Q: What does r²SCAN+rVV10 give for C22H28I2N4Ni in P-1, triclinic?
A: The average Bader volume of N is 11.4 Å3, the average Bader volume of H is 6.8 Å3, the average Bader volume of Ni is 13.4 Å3, the average Bader volume of C is 9.9 Å3 and the average Bader volume of I is 46.3 Å3.

Task: estimate the r2SCAN meta-GGA result for ScPt2Si2 in P4/nmm, tetragonal.
Answer: average Bader volume of Sc 11.3 Å3, average Bader volume of Pt 23.4 Å3 and average Bader volume of Si 11.3 Å3

Q: What does r²SCAN+rVV10 give for Li3Sb11S18 in P1, triclinic?
A: The average Bader volume of Li is 3.9 Å3, the average Bader volume of Sb is 22.3 Å3 and the average Bader volume of S is 28.2 Å3.

Q: What does r2SCAN meta-GGA give for CmZnSbO in P4/nmm, tetragonal?
A: The mean Bader volume per curium atom is 19.2 Å3, the average Bader volume of Zn is 15.5 Å3, the average Bader volume of Sb is 33.5 Å3 and the average Bader volume of O is 12.8 Å3.

Task: estimate the r²SCAN+U result for Li2Mn3F8 in P-1, triclinic.
Answer: average Bader volume of Li 3.0 Å3, average Bader volume of Mn 10.1 Å3 and average Bader volume of F 14.4 Å3

Q: What does r²SCAN+rVV10 give for BaSrCuSi in R3m?
A: The average Bader volume of Ba is 39.0 Å3, the average Bader volume of Sr is 43.4 Å3, the average Bader volume of Cu is 21.2 Å3 and the average Bader volume of Si is 29.7 Å3.

Task: estimate the r2SCAN meta-GGA result for CaCuP in I41md, tetragonal.
Answer: average Bader volume of Ca 13.3 Å3, average Bader volume of Cu 16.8 Å3 and average Bader volume of P 25.2 Å3

Task: estimate the r2SCAN meta-GGA result for SrNi2P2 in I4/mmm.
Answer: average Bader volume of Sr 18.0 Å3, average Bader volume of Ni 12.2 Å3 and average Bader volume of P 20.7 Å3

Task: estimate the r2SCAN meta-GGA result for Fe10ZnAl5 in I422, tetragonal.
Answer: average Bader volume of Fe 14.8 Å3, average Bader volume of Zn 15.7 Å3 and average Bader volume of Al 7.8 Å3

Task: estimate the r²SCAN+U result for Li4FeW3O12 in P2, monoclinic.
Answer: average Bader volume of Li 3.2 Å3, average Bader volume of Fe 9.5 Å3, average Bader volume of W 8.8 Å3 and average Bader volume of O 14.1 Å3

Q: What does r2SCAN meta-GGA give for Ag3BS3 in C2/c, monoclinic?
A: The average Bader volume of Ag is 19.8 Å3, the average Bader volume of B is 4.2 Å3 and the average Bader volume of S is 24.2 Å3.

Q: What does r2SCAN meta-GGA give for La2Rh4AsP3 in P-4m2, tetragonal?
A: The average Bader volume of La is 19.8 Å3, the average Bader volume of Rh is 17.2 Å3, the average Bader volume of As is 15.9 Å3 and the average Bader volume of P is 16.5 Å3.

Q: What does r²SCAN+U give for CaWBO5 in C2/c?
A: The average Bader volume of Ca is 11.8 Å3, the average Bader volume of W is 9.5 Å3, the average Bader volume of B is 1.2 Å3 and the average Bader volume of O is 12.9 Å3.

Task: estimate the r²SCAN+rVV10 result for RbScAu2Sb2 in P-3m1, trigonal.
Answer: average Bader volume of Rb 29.5 Å3, average Bader volume of Sc 11.7 Å3, average Bader volume of Au 27.9 Å3 and average Bader volume of Sb 33.4 Å3

Task: estimate the r2SCAN meta-GGA result for AcAu2In2 in I4/mmm, tetragonal.
Answer: average Bader volume of Ac 26.4 Å3, average Bader volume of Au 27.4 Å3 and average Bader volume of In 21.8 Å3

Q: What does r²SCAN+rVV10 give for Ba2Ge2Se5 in Pnma, orthorhombic?
A: The average Bader volume of Ba is 27.5 Å3, the average Bader volume of Ge is 18.1 Å3 and the average Bader volume of Se is 34.7 Å3.

Task: estimate the r²SCAN+rVV10 result for KLiHg2I6 in R-3.
Answer: average Bader volume of K 21.8 Å3, average Bader volume of Li 4.1 Å3, average Bader volume of Hg 30.8 Å3 and average Bader volume of I 51.7 Å3

Q: What does r2SCAN meta-GGA give for Ba2AgZn3Ga4 in P-4m2, tetragonal?
A: The average Bader volume of Ba is 26.3 Å3, the average Bader volume of Ag is 23.1 Å3, the average Bader volume of Zn is 19.9 Å3 and the average Bader volume of Ga is 22.1 Å3.

Q: What does r²SCAN+U give for Rb2Pu3AsO12 in P-1, triclinic?
A: The average Bader volume of Rb is 31.1 Å3, the average Bader volume of Pu is 14.5 Å3, the average Bader volume of As is 5.9 Å3 and the average Bader volume of O is 16.2 Å3.

Q: What does r²SCAN+U give for K2PuF6 in Immm?
A: The average Bader volume of K is 18.8 Å3, the average Bader volume of Pu is 15.4 Å3 and the average Bader volume of F is 15.5 Å3.

Task: estimate the r2SCAN meta-GGA result for Zr4AlGe in P4/mcc, tetragonal.
Answer: average Bader volume of Zr 19.4 Å3, average Bader volume of Al 22.5 Å3 and average Bader volume of Ge 22.8 Å3

Q: What does r2SCAN meta-GGA give for La3Ge6N11 in P4bm, tetragonal?
A: The average Bader volume of La is 19.8 Å3, the average Bader volume of Ge is 8.8 Å3 and the average Bader volume of N is 15.6 Å3.

Task: estimate the r2SCAN meta-GGA result for Mg5HfIn6 in Immm, orthorhombic.
Answer: average Bader volume of Mg 7.8 Å3, average Bader volume of Hf 21.6 Å3 and average Bader volume of In 34.1 Å3

Task: estimate the r²SCAN+rVV10 result for Sr3SnTe4 in P4/mmm, tetragonal.
Answer: average Bader volume of Sr 20.3 Å3, average Bader volume of Sn 27.9 Å3 and average Bader volume of Te 49.5 Å3

Q: What does r²SCAN+rVV10 give for C11H9N5OS in P-1, triclinic?
A: The average Bader volume of C is 9.6 Å3, the average Bader volume of H is 5.7 Å3, the average Bader volume of O is 14.2 Å3, the average Bader volume of N is 13.7 Å3 and the average Bader volume of S is 33.2 Å3.

Q: What does r²SCAN+rVV10 give for C7H18N2O6 in P21, monoclinic?
A: The average Bader volume of C is 7.4 Å3, the average Bader volume of H is 4.5 Å3, the average Bader volume of O is 18.2 Å3 and the average Bader volume of N is 9.5 Å3.

Q: What does r2SCAN meta-GGA give for KErP2S7 in P21/c, monoclinic?
A: The average Bader volume of K is 22.6 Å3, the average Bader volume of Er is 15.1 Å3, the average Bader volume of P is 10.0 Å3 and the average Bader volume of S is 29.6 Å3.

Task: estimate the r²SCAN+rVV10 result for C13H15N3O2S in P-1.
Answer: average Bader volume of C 9.9 Å3, average Bader volume of H 6.3 Å3, average Bader volume of O 17.2 Å3, average Bader volume of N 15.8 Å3 and average Bader volume of S 5.6 Å3

Q: What does r²SCAN+U give for Cs2InNpBr6 in Pmmn, orthorhombic?
A: The average Bader volume of Cs is 42.4 Å3, the average Bader volume of In is 31.6 Å3, the average Bader volume of Np is 21.9 Å3 and the average Bader volume of Br is 43.6 Å3.

Q: What does r2SCAN meta-GGA give for RhPd3 in I4/mmm?
A: The average Bader volume of Rh is 14.8 Å3 and the average Bader volume of Pd is 14.7 Å3.

Task: estimate the r2SCAN meta-GGA result for Sc2RuPtGa4 in Amm2.
Answer: average Bader volume of Sc 11.4 Å3, average Bader volume of Ru 21.7 Å3, average Bader volume of Pt 24.1 Å3 and average Bader volume of Ga 16.4 Å3

Q: What does r2SCAN meta-GGA give for Ni6AsTe2 in I4mm, tetragonal?
A: The average Bader volume of Ni is 11.2 Å3, the average Bader volume of As is 14.4 Å3 and the average Bader volume of Te is 24.6 Å3.